r2SCAN + transition-state theory run on H_i defect in amorphous In-Ga oxide, cation ratio In:Ga = 3:1, model 4 (180 atoms/cell) (remark: a learned potential made the glass; the activation energy is too high, to judge by measurements) finished: effective activation energy of defect diffusion, charge state +1, 100 to 400 °C = 1.00 eV, base-10 logarithm of the diffusivity prefactor D0 in cm²/s in the +1 charge state, 100–400 °C = -2.0
r2SCAN + transition-state theory run on H_i in low-density a-InGaZnO4 (ρ = 5.24 g/cm³), model 2 (168 atoms/cell) (remark: a learned potential made the glass; the activation energy is too high, to judge by measurements) finished: effective activation energy of defect diffusion, charge state +1, 100 to 400 °C = 0.95 eV, base-10 logarithm of the diffusivity prefactor D0 in cm²/s in the +1 charge state, 100–400 °C = -2.7
r2SCAN + transition-state theory run on interstitial H in amorphous In-Ga-Zn oxide (In:Ga:Zn = 1:1:2), 162-atom sample no. 1 (remark: a learned potential made the glass; the activation energy is too high, to judge by measurements) finished: effective activation energy of defect diffusion, charge state +1, 100 to 400 °C = 1.14 eV, base-10 logarithm of the diffusivity prefactor D0 in cm²/s in the +1 charge state, 100–400 °C = -2.0
HSE06 + transition-state theory with r2SCAN prefactors run on H_i defect in amorphous In-Ga oxide, cation ratio In:Ga = 1:5, model 5 (180 atoms/cell) (remark: a learned potential made the glass; the activation energy is too high, to judge by measurements) finished: effective activation energy of defect diffusion, charge state +1, 100 to 400 °C = 1.18 eV, base-10 logarithm of the diffusivity prefactor D0 in cm²/s in the +1 charge state, 100–400 °C = -1.6
HSE06 (relaxed in HSE06) + transition-state theory with r2SCAN prefactors run on O-site vacancy in 1:2 In:Ga amorphous oxide (cation atomic ratio), model 3 (180 atoms/cell) (remark: a learned potential made the glass; not checked against measurements) finished: effective activation energy of defect diffusion, charge state +2, 100 to 400 °C = 0.99 eV, base-10 logarithm of the diffusivity prefactor D0 in cm²/s in the +2 charge state, 100–400 °C = -1.3
HSE06 + transition-state theory with r2SCAN prefactors run on hydrogen interstitial defect in amorphous In-Ga-Zn oxide of metal composition In:Ga:Zn = 3:2:1, model 2 (174 atoms/cell) (remark: a learned potential made the glass; the activation energy is too high, to judge by measurements) finished: effective activation energy of defect diffusion, charge state +1, 100 to 400 °C = 1.01 eV, base-10 logarithm of the diffusivity prefactor D0 in cm²/s in the +1 charge state, 100–400 °C = -1.8
HSE06 (relaxed in HSE06) + transition-state theory with r2SCAN prefactors run on hydrogen interstitial defect in amorphous In-Ga-Zn oxide of metal composition In:Ga:Zn = 1:2:1, model 2 (171 atoms/cell) (remark: a learned potential made the glass; the activation energy is too high, to judge by measurements) finished: effective activation energy of defect diffusion, charge state +1, 100 to 400 °C = 1.36 eV, base-10 logarithm of the diffusivity prefactor D0 in cm²/s in the +1 charge state, 100–400 °C = -1.6
HISS + transition-state theory with r2SCAN prefactors run on oxygen vacancy in 2:3:1 amorphous In-Ga-Zn oxide (In:Ga:Zn cation ratio), model 8 (174 atoms/cell) (remark: a learned potential made the glass; not checked against measurements; the highest saddle's energy is only estimated; corrected for the glass's own relaxation) finished: effective activation energy of defect diffusion, charge state +2, 100 to 400 °C = 1.36 eV, base-10 logarithm of the diffusivity prefactor D0 in cm²/s in the +2 charge state, 100–400 °C = -1.1
HSE06 + transition-state theory with r2SCAN prefactors run on an O vacancy in amorphous In-Ga-Zn oxide (In:Ga:Zn = 1:1:4), mean over samples (remark: a learned potential made the glass; not checked against measurements) finished: effective activation energy of defect diffusion, charge state +2, 100 to 400 °C = 1.54 eV
HISS + transition-state theory with r2SCAN prefactors run on interstitial H in amorphous In-Ga-Zn oxide (In:Ga:Zn = 3:1:1), mean over samples (remark: a learned potential made the glass; the activation energy is too high, to judge by measurements) finished: effective activation energy of defect diffusion, charge state +1, 100 to 400 °C = 1.35 eV
HSE06 (relaxed in HSE06) + transition-state theory with r2SCAN prefactors run on H_i defect in amorphous Ga-Zn oxide, cation ratio Ga:Zn = 1:5, model 4 (150 atoms/cell) (remark: a learned potential made the glass; the activation energy is too high, to judge by measurements) finished: effective activation energy of defect diffusion, charge state +1, 100 to 400 °C = 1.03 eV, base-10 logarithm of the diffusivity prefactor D0 in cm²/s in the +1 charge state, 100–400 °C = -1.6
HSE06 + transition-state theory with r2SCAN prefactors run on an O vacancy in amorphous In-Ga-Zn oxide (In:Ga:Zn = 2:1:2), 161-atom sample no. 2 (remark: a learned potential made the glass; not checked against measurements) finished: effective activation energy of defect diffusion, charge state +2, 100 to 400 °C = 1.38 eV, base-10 logarithm of the diffusivity prefactor D0 in cm²/s in the +2 charge state, 100–400 °C = -1.2
DD-PBE0 + transition-state theory with r2SCAN prefactors run on an O vacancy in amorphous In-Zn oxide (In:Zn = 1:1), 162-atom sample no. 3 (remark: a learned potential made the glass; not checked against measurements) finished: effective activation energy of defect diffusion, charge state +2, 100 to 400 °C = 0.89 eV, base-10 logarithm of the diffusivity prefactor D0 in cm²/s in the +2 charge state, 100–400 °C = -3.4
r2SCAN + transition-state theory run on H_i defect in amorphous Ga-Zn oxide, cation ratio Ga:Zn = 2:1, model 8 (168 atoms/cell) (remark: a learned potential made the glass; the activation energy is too high, to judge by measurements) finished: effective activation energy of defect diffusion, charge state +1, 100 to 400 °C = 1.21 eV, base-10 logarithm of the diffusivity prefactor D0 in cm²/s in the +1 charge state, 100–400 °C = -1.7
HISS + transition-state theory with r2SCAN prefactors run on O-site vacancy in 5:1 Ga:Zn amorphous oxide (cation atomic ratio), model 6 (174 atoms/cell) (remark: a learned potential made the glass; not checked against measurements) finished: effective activation energy of defect diffusion, charge state +2, 100 to 400 °C = 1.90 eV, base-10 logarithm of the diffusivity prefactor D0 in cm²/s in the +2 charge state, 100–400 °C = -0.2
DD-PBE0 + transition-state theory with r2SCAN prefactors run on hydrogen interstitial defect in amorphous In-Ga-Zn oxide of metal composition In:Ga:Zn = 4:1:1, model 3 (174 atoms/cell) (remark: a learned potential made the glass; the activation energy is too high, to judge by measurements) finished: effective activation energy of defect diffusion, charge state +1, 100 to 400 °C = 1.36 eV, base-10 logarithm of the diffusivity prefactor D0 in cm²/s in the +1 charge state, 100–400 °C = -1.1
HSE06 (relaxed in HSE06) + transition-state theory with r2SCAN prefactors run on H_i defect in amorphous Ga-Zn oxide, cation ratio Ga:Zn = 1:2, mean over samples (remark: a learned potential made the glass; the activation energy is too high, to judge by measurements) finished: effective activation energy of defect diffusion, charge state +1, 100 to 400 °C = 1.34 eV
HSE06 (relaxed in HSE06) + transition-state theory with r2SCAN prefactors run on an O vacancy in amorphous In-Ga-Zn oxide (In:Ga:Zn = 1:3:2), 168-atom sample no. 1 (remark: a learned potential made the glass; not checked against measurements; corrected for the glass's own relaxation) finished: effective activation energy of defect diffusion, charge state +2, 100 to 400 °C = 1.65 eV, base-10 logarithm of the diffusivity prefactor D0 in cm²/s in the +2 charge state, 100–400 °C = -1.5
HISS + transition-state theory with r2SCAN prefactors run on oxygen vacancy in 3:1:2 amorphous In-Ga-Zn oxide (In:Ga:Zn cation ratio), model 4 (168 atoms/cell) (remark: a learned potential made the glass; not checked against measurements; corrected for the glass's own relaxation) finished: effective activation energy of defect diffusion, charge state +2, 100 to 400 °C = 2.02 eV, base-10 logarithm of the diffusivity prefactor D0 in cm²/s in the +2 charge state, 100–400 °C = -0.3
r2SCAN + transition-state theory run on oxygen vacancy in 4:2:3 amorphous In-Ga-Zn oxide (In:Ga:Zn cation ratio), model 5 (168 atoms/cell) (remark: a learned potential made the glass; not checked against measurements) finished: effective activation energy of defect diffusion, charge state +2, 100 to 400 °C = 1.43 eV, base-10 logarithm of the diffusivity prefactor D0 in cm²/s in the +2 charge state, 100–400 °C = -1.5
HSE06 (relaxed in HSE06) + transition-state theory with r2SCAN prefactors run on H_i defect in amorphous In-Zn oxide, cation ratio In:Zn = 1:5, model 6 (150 atoms/cell) (remark: a learned potential made the glass; the activation energy is too high, to judge by measurements; the highest saddle's energy is only estimated) finished: effective activation energy of defect diffusion, charge state +1, 100 to 400 °C = 0.93 eV, base-10 logarithm of the diffusivity prefactor D0 in cm²/s in the +1 charge state, 100–400 °C = -1.9
r2SCAN + transition-state theory run on an O vacancy in amorphous In-Ga-Zn oxide (In:Ga:Zn = 2:1:1), 171-atom sample no. 1 (remark: a learned potential made the glass; not checked against measurements; corrected for the glass's own relaxation) finished: effective activation energy of defect diffusion, charge state +2, 100 to 400 °C = 1.47 eV, base-10 logarithm of the diffusivity prefactor D0 in cm²/s in the +2 charge state, 100–400 °C = -0.9
DD-PBE0 + transition-state theory with r2SCAN prefactors run on O-site vacancy in 2:1 In:Zn amorphous oxide (cation atomic ratio), model 8 (168 atoms/cell) (remark: a learned potential made the glass; not checked against measurements; the highest saddle's energy is only estimated; corrected for the glass's own relaxation) finished: effective activation energy of defect diffusion, charge state +2, 100 to 400 °C = 1.67 eV, base-10 logarithm of the diffusivity prefactor D0 in cm²/s in the +2 charge state, 100–400 °C = 0.7